First-principles data

an unsupported (100) nanosheet of 7 cation layers taken from cubic rock-salt MgO (Fm-3m) (3×3 cell, bare, doped with 1 Ca for Mg per 79 Å² cell, dopants in the outermost cation layer) was studied in LDA on r²SCAN+rVV10 geometries (remark: not checked against measurements), where its solution energy (taking up rock-salt CaO and giving off rock-salt MgO) equals -0.147 eV per Ca and its change on doping in the vacuum-level step (face near the dopants minus far face) equals -0.38 eV.
Within LDA on r²SCAN+rVV10 geometries, a free-standing (101) film of 6 cation layers cut from tetragonal (P42/nmc) HfO2 (indexed on a 3.6 × 3.6 × 5.2 Å cell, bare, doped with 1 Ca for Hf and 1 O vacancy per 45 Å² cell, dopants in the middle layers) (remark: not checked against measurements; the doped film is only metastable) is found to have a solution energy (taking up rock-salt CaO and giving off monoclinic HfO2) of 0.064 eV per Ca and a magnitude of the change on doping in the vacuum-level step of 0.22 eV.